First-principles data

K₂LaO₆At(110) surface (space group Fm3̄m, No. 225), 9.2 Å film by HSE06 => avg. NN distance r_NN 2.150 angstrom, slab thickness between the outermost nuclei 8.723 angstrom, smallest interatomic separation 1.903 angstrom
ordered In₀.₂Ga₀.₈As₀.₂Sb₀.₈(010) surface (space group Cm, No. 8), 8.6 Å film by HSE06 => avg. NN distance r_NN 2.589 angstrom, slab thickness between the outermost nuclei 7.418 angstrom, smallest interatomic separation 2.444 angstrom
HfSbTe4 (space group C2/m), sheet, 1 layer by r2SCAN+D3(BJ) => avg. NN distance r_NN 2.901 angstrom, separation of the outermost nuclei along the surface normal 3.530 angstrom, a 3.942 angstrom, unit-cell edge length b 7.329 angstrom
SrAuAg₂(112̄0) surface (space group R3m, No. 160), 9.3 Å film by r²SCAN => avg. NN distance r_NN 2.868 angstrom, slab thickness between the outermost nuclei 7.045 angstrom, smallest interatomic separation 2.743 angstrom
Ru₂CoAl₃(101) surface (space group P4/mmm, No. 123), 8.4 Å film by PBEsol => avg. NN distance r_NN 2.470 angstrom, slab thickness between the outermost nuclei 7.147 angstrom, smallest interatomic separation 2.392 angstrom
Na₂BaSiSe₄(100) surface (space group I4̄2m, No. 121), 11.1 Å film by HSE06 => avg. NN distance r_NN 2.539 angstrom, slab thickness between the outermost nuclei 10.20 angstrom, smallest interatomic separation 2.254 angstrom
WPtCu (space group P4/nmm), (100) surface, 4.1 Å film by r²SCAN => avg. NN distance r_NN 2.504 angstrom, slab thickness between the outermost nuclei 3.161 angstrom, smallest interatomic separation 2.320 angstrom
TiCuSb(001) surface (space group I4/mmm, No. 139), 6.7 Å film by r²SCAN => avg. NN distance r_NN 2.726 angstrom, slab thickness between the outermost nuclei 4.265 angstrom, smallest interatomic separation 2.697 angstrom
Sc4HfAl2 (space group R-3m), (11-20) surface, 9.6 Å film by r²SCAN => avg. NN distance r_NN 2.876 angstrom, slab thickness between the outermost nuclei 7.597 angstrom, smallest interatomic separation 2.782 angstrom
SnSi4C2Ge3 (space group Imm2), (100) surface, 3.5 Å film by r²SCAN => avg. NN distance r_NN 1.990 angstrom, slab thickness between the outermost nuclei 3.775 angstrom, smallest interatomic separation 1.772 angstrom
Li2O (space group P42/mnm), (100) surface, 10.7 Å film by HSE06 => avg. NN distance r_NN 1.852 angstrom, slab thickness between the outermost nuclei 10.12 angstrom, smallest interatomic separation 1.785 angstrom
ZrSnTe₄ (space group P2/m, No. 10), sheet, 1 layer by r2SCAN+D3(BJ) => avg. NN distance r_NN 2.915 angstrom, separation of the outermost nuclei along the surface normal 3.552 angstrom, a 3.971 angstrom, unit-cell edge length b 7.217 angstrom
ordered CuIn₀.₅Al₀.₅S₂(100) surface (space group I4̄2m, No. 121), 8.1 Å film by r²SCAN => avg. NN distance r_NN 2.289 angstrom, slab thickness between the outermost nuclei 7.696 angstrom, smallest interatomic separation 2.197 angstrom
C40 TaGe₂(0001) surface, 9.0 Å film by r²SCAN => avg. NN distance r_NN 2.565 angstrom, slab thickness between the outermost nuclei 7.496 angstrom, smallest interatomic separation 2.533 angstrom
Sc₂Se₃ (space group P3̄m1, No. 164), sheet, 2 layers by HSE06+D3 => avg. NN distance r_NN 2.647 angstrom, separation of the outermost nuclei along the surface normal 15.91 angstrom, avg. interlayer spacing 9.683 angstrom
Ta2CSb2 (space group R-3m), sheet, 3 layers by r2SCAN+D3(BJ) => avg. NN distance r_NN 2.500 angstrom, separation of the outermost nuclei along the surface normal 28.36 angstrom, avg. interlayer spacing 10.72 angstrom
In4P2AsSb (space group P3m1), (11-20) surface, 6.4 Å film by r²SCAN => avg. NN distance r_NN 2.593 angstrom, slab thickness between the outermost nuclei 5.234 angstrom, smallest interatomic separation 2.499 angstrom
RhIr2Te6 (space group C2/m), (110) surface, 7.9 Å film by r²SCAN => avg. NN distance r_NN 2.565 angstrom, slab thickness between the outermost nuclei 7.387 angstrom, smallest interatomic separation 2.489 angstrom
TaNiGa, (110) film, about 12 Å thick, with Al for the outermost Ga by PBEsol => avg. NN distance r_NN 2.475 angstrom, separation of the outermost nuclei along the surface normal 10.40 angstrom, nearest-neighbor distance between a substituted site and the rest of the film 2.461 angstrom
Hf₂Co₂Zn(010) surface (space group Immm, No. 71), 10.3 Å film by r²SCAN => avg. NN distance r_NN 2.392 angstrom, slab thickness between the outermost nuclei 9.541 angstrom, smallest interatomic separation 2.140 angstrom
AgTeI(110) surface (space group C2/m, No. 12), 11.7 Å film by r²SCAN => avg. NN distance r_NN 2.746 angstrom, slab thickness between the outermost nuclei 11.84 angstrom, smallest interatomic separation 2.700 angstrom
MgPd₂As(001) surface (space group Cmcm, No. 63), 14.4 Å film by r²SCAN => avg. NN distance r_NN 2.553 angstrom, slab thickness between the outermost nuclei 13.36 angstrom, smallest interatomic separation 2.432 angstrom
Cd₂HgS₂Se(010) surface (space group Imm2, No. 44), 6.3 Å film by HSE06 => avg. NN distance r_NN 2.519 angstrom, slab thickness between the outermost nuclei 4.649 angstrom, smallest interatomic separation 2.468 angstrom
GaAl₂P₃(101̄0) surface (space group P31m, No. 157), 17.3 Å film by HSE06 => avg. NN distance r_NN 2.345 angstrom, slab thickness between the outermost nuclei 15.76 angstrom, smallest interatomic separation 2.295 angstrom
Zn₃Se₂Te(101̄0) surface (space group P6₃mc, No. 186), 7.1 Å film by r²SCAN => avg. NN distance r_NN 2.431 angstrom, slab thickness between the outermost nuclei 5.339 angstrom, smallest interatomic separation 2.330 angstrom
CdTe(010) surface (space group Pbca, No. 61), 4.6 Å film by HSE06 => avg. NN distance r_NN 2.763 angstrom, slab thickness between the outermost nuclei 2.562 angstrom, smallest interatomic separation 2.763 angstrom
MoRu₂(110) surface (space group C2/m, No. 12), 7.8 Å film by r²SCAN => avg. NN distance r_NN 2.508 angstrom, slab thickness between the outermost nuclei 7.107 angstrom, smallest interatomic separation 2.412 angstrom
CoPt8 (space group I4/mmm), (110) surface, 17.5 Å film by r²SCAN (remark: doubtful: the cells may be in different spin or electronic states, so their differences needn't come from the stated change) => avg. NN distance r_NN 2.699 angstrom, slab thickness between the outermost nuclei 15.51 angstrom, smallest interatomic separation 2.663 angstrom
Mo2CoNi (space group I4/mmm), (100) surface, 7.4 Å film by r²SCAN => avg. NN distance r_NN 2.539 angstrom, slab thickness between the outermost nuclei 5.495 angstrom, smallest interatomic separation 2.509 angstrom
ScTiNi(001) surface (space group Pnma, No. 62), 14.7 Å film by r²SCAN => avg. NN distance r_NN 2.396 angstrom, slab thickness between the outermost nuclei 13.63 angstrom, smallest interatomic separation 2.287 angstrom
InGa3AsSb3 (space group R3m), (11-20) surface, 10.8 Å film by r²SCAN => avg. NN distance r_NN 2.593 angstrom, slab thickness between the outermost nuclei 9.892 angstrom, smallest interatomic separation 2.412 angstrom
Zr6B2CS3 (space group C2/m), (100) surface, 22.5 Å film by r²SCAN => avg. NN distance r_NN 2.420 angstrom, slab thickness between the outermost nuclei 20.68 angstrom, smallest interatomic separation 2.255 angstrom